At the r2SCAN level, tetragonal Ti2Ni2InSb (I-42d) shows a 1D u_rms(Ti) at 0 K of 0.042 Å, a 1D u_rms(Ni) at 0 K of 0.039 Å, a 1D u_rms(In) at 0 K of 0.034 Å and a 1D u_rms(Sb) at 0 K of 0.032 Å. At the r2SCAN level, orthorhombic In3O2F5 (Pnma) shows a 1D u_rms(In) at 0 K of 0.033 Å, a 1D u_rms(O) at 0 K of 0.052 Å and a 1D u_rms(F) at 0 K of 0.061 Å. According to r2SCAN, orthorhombic La2CuInS5 (Cmc2_1) has a 1D u_rms(La) at 0 K of 0.036 Å, a 1D u_rms(Cu) at 0 K of 0.052 Å, a 1D u_rms(In) at 0 K of 0.040 Å and a 1D u_rms(S) at 0 K of 0.052 Å. At the r2SCAN+rVV10 level, Si2Te3 (P-31m) shows a 1D u_rms(Si) at 0 K of 0.056 Å and a 1D u_rms(Te) at 0 K of 0.042 Å.